Computed values

When ordered NbAs0.25P0.75 (space group C2) (+2.4% uniaxial strain along [010]) is calculated with DFT (PBE), the longest P–neighbour distance in the first coordination sphere is 2.592 angstrom and the mean transverse strain ε_trans is -0.620 %.
We ran DFT (r2SCAN) on ordered Sn0.5Si0.25Ge0.25O2 (space group Pmmm) and found that its ρ_calc is 6.216 g/cc, its average nearest-neighbor distance is 1.876 angstrom, its lattice constant a is 5.993 angstrom, its cell length b is 6.404 angstrom and its lattice parameter c is 6.489 angstrom.
When a sheet of GaGe2SbS5 is calculated with hybrid DFT (HSE06), the theoretical minimum direct band gap is 1.121 eV.
In the lab, GaTe (P63/mmc) shows a = 4.06, c = 16.96 Å (GaS type). In the lab, GaTe (monoclinic, C2/m) shows a density of 5.44 g/cm³. We ran PBE+D3(BJ) on h-GaTe and found that its ρ_calc is 5.474 g/cc, its average nearest-neighbor distance is 2.560 angstrom, its lattice constant a is 4.075 angstrom, its lattice parameter c is 16.65 angstrom and its avg. NN distance at the Te site (3 neighbors) is 2.680 angstrom.